{"formula": "CuAu-ordered InGaP2", "sg": "P-4m2", "case": "electrons", "xc": "r2SCAN + spin-orbit coupling", "thermoelectric power at 600 K and a carrier density of 1e+18 cm⁻³ [μV K⁻¹]": -376, "thermoelectric power at 600 K and a carrier density of 1e+19 cm⁻³ [μV K⁻¹]": -216, "thermoelectric power at 600 K and a carrier density of 1e+20 cm⁻³ [μV K⁻¹]": -117}
{"formula": "potassium manganate(VII)", "sg": "Pnma", "case": "electrons as charge carriers", "xc": "HSE06 + spin-orbit coupling", "remark": "The electrons are so heavy that they may hop rather than move in bands, which the calculation assumes", "thermoelectric power at 600 K and a carrier density of 1e+18 cm⁻³ [μV K⁻¹]": -824, "thermoelectric power at 600 K and a carrier density of 1e+19 cm⁻³ [μV K⁻¹]": -626, "thermoelectric power at 600 K and a carrier density of 1e+20 cm⁻³ [μV K⁻¹]": -427, "thermoelectric power at 600 K and a carrier density of 1e+21 cm⁻³ [μV K⁻¹]": -229}